DFT results

Task: estimate the HSE06 result for a substitutional magnesium impurity at the tin site in rutile stannic oxide (#136) (charge +1, spin 3/2, about Cs symmetry, nucleus: Sn with 6 O at 2.02 to 2.08 Å, 3.61 Å from the atom with the most spin, mean of 2 alike) (remark: a lower, rearranged state exists; the ground state is unsure; the isotropic part lacks core polarization).
Answer: smallest-magnitude ¹¹⁹Sn A-tensor principal component 6.45 MHz, intermediate-magnitude principal value of the ¹¹⁹Sn hyperfine tensor 7.65 MHz and largest-magnitude principal value of the ¹¹⁹Sn hyperfine tensor 7.88 MHz